Calculated properties

Formula, Space group, System, Method, Remark, Result
otherwise hydrogen-terminated Si(111) surface, -, "band of the umbrella of GeH3 bonded to Si (2 modes per cell) at the reacting site after the step Ge2H6(g) → GeH3* + GeH3* (at two neighbouring top atoms (bare Si and bare Si)), 1.2 nm² cell", DFT-PBEsol, "not checked against measurements; the product may have lower forms; rough, from few k-points", "infrared intensity per cell, sum of the two in-plane polarizations 1.0 km/mol"
adsorbate-free Mo (110) facet, -, "C atom (bonded to 3 C, and to Mo of the surface) of intact adsorbed Pt(MeCp)Me3, coverage 0.89 per nm²", PBEsol ΔSCF on r²SCAN+rVV10 geometries, "its lab check passed, but had no case like this; partly dissociated, with a bond stretched by over 18%", "C 1s binding energy (referenced to the Fermi level, calibrated to one measured line) 284.82 eV"
"ZrO₂:(Zn,Mo) in the polar Pca2₁ phase, on 3.12% and 3.12% of cation sites respectively", -, "stress-free, one quasi-random Zr30ZnMoO64 cell, uniform polarization reversal with oxygen crossing the cation planes, through Pbcm", DFT-PBEsol, not checked against measurements, "energy barrier to polarisation reversal, ΔE_b 128.2 meV per formula unit; end-point energy difference of the switching path (final minus initial) at fixed dopant arrangement -0.7 meV per formula unit; P_s = ΔP/2 along the c axis 68.1 μC cm⁻²"
amorphous 5:1:3 indium-gallium-zinc oxide, -, "Zn atom (bonded to 4 O; 2.02 Å from the defect) at an O vacancy (charge +2; the missing O was bonded to 2 In and 2 Zn; nearest metals Zn at 1.8 Å, Zn at 2.0 Å, In at 2.4 Å, In at 2.4 Å and Ga at 3.1 Å)", HSE06 on r²SCAN geometries, "such values missed their lab check; a learned potential made the glass; includes a lasting rearrangement of the glass; the sign means little, as η is near 1", ⁶⁷Zn NMR quadrupolar coupling parameter C_Q 15.0 MHz
C, Fd-3m, "O on C's site, net spin 1 μB at charge +1 and 0 μB at charge 0", DFT-HSE06, "the spin is unsure; may be a broken-symmetry spin state; other motions may carry the capture; the carrier changes its orbital on the way; such barriers missed their lab check, and real ones can be far lower", Marcus barrier height for hole trapping at the defect with charge 0 0.47 eV
hexagonal TaN, "P6̄m2, #187", "vacancy-mediated migration of platinum, on N's site, paired with a vacancy of N", PBEsol on r²SCAN geometries, not checked against measurements; the host rearranges differently round the pair and the lone vacancy, solute–vacancy binding energy (positive = attractive) 1.06 eV
HfSiO4, I41/amd, "N on O's site next to P on Si's site, charge -2, atom: Hf with 7 O at 2.03 to 2.45 Å and 1 N at 2.14 Å, 2.1 Å from the defect", HSE06 ΔSCF on r²SCAN geometries, "such values missed their lab check, which had only other elements; the frozen core may make Hf's shifts 10 to 20% too large", ΔBE(Hf 4f) vs. defect-free bulk -1.56 eV
"Sb-doped MgZnO₂ (Pmc2₁), 6.25% Sb_Zn, 1.3×10²¹ cm⁻³", -, "ordered alloy, periodic array of neutral dopants, at the undoped r2SCAN lattice, site symmetry m, no spin-orbit coupling", DFT-r2SCAN, "not checked against measurements; another form is close in energy, and other methods may prefer it", "shift of the valence band maximum on doping, referenced to the host atomic cores -0.022 eV; Bloch character retained by the valence band edge 83 %; VBM weight on Sb 0.0 %; shift of the conduction band minimum on doping, referenced to the host atomic cores 0.341 eV; unfolded weight at the conduction band edge E_c 75 %; projection of the CBM state onto Sb 9.1 %"
gaseous MoO2I2, -, name: diiododioxomolybdenum, binary-encounter-Bethe (BEB) theory on G0W0 levels//ωB97X-D3(BJ), not checked against measurements, total ionisation cross section σ_ion for 12 eV electrons 0.972 Å²; total ionisation cross section σ_ion for 15 eV electrons 3.65 Å²; total ionisation cross section σ_ion for 20 eV electrons 7.90 Å²; total ionisation cross section σ_ion for 30 eV electrons 13.2 Å²; total ionisation cross section σ_ion for 50 eV electrons 16.8 Å²; total ionisation cross section σ_ion for 70 eV electrons 17.3 Å²
hexagonal BN, -, "defect pair of a magnesium atom occupying a boron lattice site and a silicon atom occupying a boron lattice site (MgB–SiB), at the measured lattice, charge +1, spin 1/2, about C1 symmetry", PBEsol on HSE06 geometries, -, N↑ − N↓ summed over all B atoms 0.04 electrons; N↑ − N↓ summed over all Mg atoms 0.01 electrons; N↑ − N↓ summed over all N atoms 0.94 electrons; N↑ − N↓ summed over all Si atoms 0.01 electrons
"one Sc atom on free-standing monolayer h-BN with a 21.8° tilt boundary of pentagons and heptagons, with N-N bonds", -, -, HSE06+rVV10 on r²SCAN+rVV10 geometries, "the same calculation in r2SCAN+rVV10 missed its lab check; the highest hop lies on one face, not in the crossing", relative energy of the permeation transition state (reference: isolated atom) 0.12 eV; energy at the through-sheet saddle point with respect to an adatom on the defect-free sheet 0.41 eV
"hydroxylated α-cristobalite SiO₂(101) (single silanols, 4.9 OH/nm²)", -, "O atom (in C2H6GaO3; bonded to 2 O) of the adsorbed product of the step O-GaMe2* + O3 → O-GaMe(OOOMe)* (earlier: GaMe3 binds at O-H and loses Me as CH4), coverage 0.61 per nm²", r²SCAN on r²SCAN+rVV10 geometries, "the product may have lower forms; less sure, as electrons probably drifted into a level that the hole pulls down", Bader charge of O with the core hole (hole charge included) 0.02 e; core-hole-induced increase in the adsorbate's Bader electron count (overestimates CT) 0.15
SiH3CH3 adsorbed on Si-terminated Mo3Si(110) precovered with 7.4 Br per nm², -, 1.35 nm² cell, RPBE//rev-vdW-DF2, "a rough estimate, and no saddle", "energy barrier for the molecule to penetrate the adlayer, relative to the gas phase 1.62 eV"
wurtzite AlN, -, "defect pair of a zirconium atom occupying an aluminum lattice site and a zirconium atom occupying an aluminum lattice site (ZrAl–ZrAl), charge -1, spin 1/2, about Cs symmetry, nucleus: N with 3 Al at 1.87 to 1.88 Å and 2 Zr at 2.17 to 2.62 Å, 2.62 Å from the atom with the most spin", PBEsol on HSE06 geometries, -, ¹⁴N isotropic hyperfine coupling constant -1.73 MHz; axial part b of the ¹⁴N hyperfine interaction (A∥ = a_iso + 2b) 1.28 MHz; e²Qq/h (¹⁴N) -0.99 MHz; ∫(ρ↑ − ρ↓) dV over the atom's Voronoi cell 0.041 electrons
"Mg-Si co-doped h-BN-like AlN (8.33% Mg, 8.33% Si of cation sites), constrained to be planar", -, "clamped to the wurtzite phase's (0001) plane at +2% biaxial strain, one quasi-random Al40Mg4Si4N48 cell", HSE06 on r²SCAN+rVV10 geometries, not checked against measurements, energy referenced to the wurtzite film 274.5 meV per formula unit
+1.5% biaxially strained clean GaN(101̄0), -, "reaction NH3(g) → NH2* + H* (dissociative adsorption; NH2 goes to the Ga atom and H to the N atom) at two bonded surface atoms (bare Ga and bare N), 1.35 nm² cell", RPBE//r²SCAN+rVV10, not checked against measurements, "reactant adsorption energy (negative if bound) -1.01 eV; reaction energy with the separated reactants as the zero of energy, to the product -1.36 eV"
initially clean m-HfO₂(1̄11) after O → 2 Br exchange at 6.9 O sites per nm², -, 1.31 nm² cell, r²SCAN+rVV10, "a rebuilt layer, which a real surface needn't reach; from a provisional projection", "mean ICOHP per Br–Hf bond, added Br with 1 Hf neighbours -5.28 eV; ICOBI-derived mean bond order of Br–Hf bonds formed by added Br having 1 Hf in the first coordination shell 1.08"
amorphous Al₂O₃ with 7.2 OH groups per square nanometer, -, "reaction O-H* + InMe3 → O-InMe2* + CH4 (first ligand exchange), 1.11 nm² cell", r²SCAN+rVV10, not checked against measurements; one patch of a glass that a learned potential made, "reactant adsorption energy (negative if bound) -1.30 eV; net reaction energy including product desorption, from separated reactants to separated products -2.38 eV; pre-desorption reaction energy, from separated reactants to adsorbed products -2.58 eV; desorption energy of the gaseous product 0.20 eV"
"aqueous conversion of [Mn(C6H5O2)(H2O)4]⁺ (octahedral, sextet, ligand bound by 1 phenolic O and 1 phenolic OH, protonated at coordinated phenolic O) to [Mn(C6H5O2)(H2O)5]⁺ (octahedral, sextet, ligand bound by 1 phenolic O, protonated at phenolic O)", -, "balanced by liquid water; ligand, in any protonation state: catecholate", ωB97M-V/SMD//B3LYP-D4 with no outer waters, not checked against measurements, ΔG° at 25 °C 19.3 kJ mol⁻¹
Mo diffusion along the (112̄3)[11̄00] symmetric tilt grain boundary in hcp Ru, -, -, DFT-r2SCAN, this method missed its lab check, "ΔE_seg (reference: most stable solute site in bulk Ru, negative = segregation favored) -0.34 eV"
trigonal SnS₂, "P3̄m1, #164", "1T polytype, in shear on (0001) along [-1100], other stresses relaxed", r²SCAN+rVV10, "the indices depend on the axes' setting, which may be turned 180° about c from the usual one", shear component of the Cauchy stress at an imposed shear strain of 1.4% 0.14 GPa; shear component of the Cauchy stress at an imposed shear strain of 3.5% 0.37 GPa; shear component of the Cauchy stress at an imposed shear strain of 7% 0.72 GPa; shear component of the Cauchy stress at an imposed shear strain of 8.8% 0.84 GPa; shear component of the Cauchy stress at an imposed shear strain of 10.5% 0.92 GPa; shear component of the Cauchy stress at an imposed shear strain of 12.2% 0.94 GPa
bare Pt(111), -, "Si atom (in C5H16NSi2; bonded to N and 3 C) of reacted SiMe3(NHSiMe3) (split into C5H16NSi2 (on Pt) and CH3 (on Pt)), coverage 0.94 per nm²", r²SCAN ΔSCF on r²SCAN+rVV10 geometries, not checked against measurements; other products may be lower, "core-level Si 2p3/2 binding-energy shift (relative to Si bonded to N and 3 C in gaseous SiMe3(NHSiMe3), after adding the adsorbate-free surface's work function) 0.35 eV; initial-state part of the Si 2p3/2 shift (relative to Si bonded to N and 3 C in gaseous SiMe3(NHSiMe3), after adding the adsorbate-free surface's work function) 2.06 eV; final-state (screening) part of the Si 2p3/2 shift (relative to Si bonded to N and 3 C in gaseous SiMe3(NHSiMe3), after adding the adsorbate-free surface's work function) -1.71 eV"
gaseous Co(acac)(C2H4), -, name: (acetylacetonato)(ethylene)cobalt, binary-encounter-Bethe (BEB) theory on Hartree-Fock orbitals with an ωB97M-V threshold, not checked against measurements, total ionisation cross section σ_ion for 8 eV electrons 0.0680 Å²; total ionisation cross section σ_ion for 10 eV electrons 0.467 Å²; total ionisation cross section σ_ion for 12 eV electrons 1.18 Å²; total ionisation cross section σ_ion for 15 eV electrons 2.66 Å²; total ionisation cross section σ_ion for 20 eV electrons 6.38 Å²; total ionisation cross section σ_ion for 30 eV electrons 12.7 Å²
amorphous indium-gallium oxide (2:1 In:Ga), -, "In atom (bonded to 5 O at 2.07 to 2.23 Å), defect-free, quenched sample 5", HSE06 on r²SCAN geometries, "such values missed their lab check, which had only other elements; a learned potential made the glass; the sign means little, as η is near 1", ¹¹⁵In C_Q -207 MHz
Cl diffusion along the coincidence interface of Cu(111) with bcc Ta(110), -, "matched at 14:10 surface cells, rotated by 10.2°, Ta strained by 3.1% and -2.7%", DFT-PBEsol, the same calculation in r2SCAN missed its lab check; an idealized interface, "activation energy Q for diffusion parallel to [1̄01], incl. any defect formation 2.10 eV; activation energy Q for diffusion parallel to [12̄1], incl. any defect formation 2.10 eV; minimum activation energy over directions, referenced to bulk diffusion 0.50 eV; lowest grain-boundary diffusion activation energy relative to bulk, including the segregation energy -0.77 eV"
tetragonal Ti₂N, "P4₂/mnm, #136", "bound Br–vacancy pair, with the vacancy on the Ti site,, Br next to 4 N and 5 Ti", DFT-r2SCAN, "rough, from a coarse k-mesh", Ω_rel 9.1 Å^3
Zn on Hf's site near the interface of amorphous HfO2 on amorphous InGa3Zn2O8, -, "5.6 Å into the amorphous HfO2 from interface 2, at a site bonded to 7 O", DFT-HSE06, one site in one model, "net spin moment, q = -1 1 μB; distance from the Zn atom to its nearest bonded neighbor, O, in the -1 charge state 1.949 angstrom; IAO charge on the zinc atom (q = -1) 1.53 e; Hirshfeld spin on the main spin-bearing atom, O, q = -1 0.46 μB"
surface reaction CHC(O)CHC(O)O(ads) + O(ads) → CC(O)CHC(O)O(ads) + OH(ads) on Rh(100), -, -, r²SCAN+rVV10//rev-vdW-DF2, the same calculation in rev-vdW-DF2 missed its lab check, reaction barrier referenced to the separately adsorbed reactants 1.17 eV
periclase (MgO), -, "carbon atom occupying an oxygen lattice site (CO), net spin 2 μB at charge 0 and 1 μB at charge -1", DD-r²SCAN, -, ε(0/-) − E_v 4.95 eV; E_c − ε(0/-) 3.67 eV
S on the Si site at the tetragonal MoSi₂(110)/TiN(001) coincidence interface, -, "one solute atom per 1.06 nm², matched at 6:12 surface cells, rotated by 1.7°, TiN strained by 2.7% and -3.8%", DFT-r2SCAN, "this method missed its lab check; an idealized interface, with no sites tried inside the TiN", "free-surface minus interface segregation energy per solute atom (Rice-Wang, negative = embrittling), with the solute on the TiN fracture surface -0.03 eV; segregation-induced change in W_sep per unit area (solute staying on the TiN fracture surface) 0.00 J/m2"
the Nb vacancy on Nb/Si-terminated C40 NbSi2(11-20), -, "ideal cut, lowest-energy termination", PBEsol + transition-state theory with r²SCAN vibrations, the same calculation in r2SCAN missed its lab check on pure metals' adatoms; a lower path may exist; may not be converged with the cell's size; this ideal face wouldn't be stable in equilibrium, "log10 of the defect diffusivity perpendicular to [001] in cm²/s at 300 °C -19.6; log₁₀ δD (surface mass transport, cm³/s, 100 °C, across [001], stoichiometric) -42.3; log₁₀ δD (surface mass transport, cm³/s, 300 °C, across [001], stoichiometric) -30.0; log₁₀ δD (surface mass transport, cm³/s, 400 °C, across [001], stoichiometric) -26.6"
amorphous indium-zinc oxide (5:1 In:Zn), -, "O atom (neighbours In at 2.08 Å (which has 5 O), In at 2.09 Å (5 O), Zn at 2.18 Å (5 O), In at 2.38 Å (5 O); 1.88 Å from the defect) at an O vacancy (charge +2; the missing O was bonded to 2 In and 1 Zn; nearest metals Zn at 2.3 Å, In at 2.3 Å, In at 2.5 Å, Zn at 3.0 Å and Zn at 3.1 Å), 1 eV broadening, energy scale calibrated to ZnO's measured peak", LAK with a full core hole on r²SCAN geometries, such values missed their lab check; a learned potential made the glass, O K-edge absorption threshold (taken at a cross-section of 0.25 Mb) 531.43 eV; O K-edge absorption centroid position in the 528–548 eV window 538.31 eV; 1st peak energy in O K-XANES (of 3 peaks) 533.1 eV; O K-edge absorption peak energy (2nd of 3 peaks) 538.0 eV; O K-edge XAS peak energy E_peak (3rd of 3) 543.6 eV